First-principles data

crystal  symmetry  case  method  remark  formation energy with Fermi level in mid gap [eV]
rhombohedral B2CaO6Si  R-3, no. 148  Li substituting for Ca (Li_{Ca}), in the growth that favours it most  r²SCAN with HSE06 band edges  further charges may be stable  0.00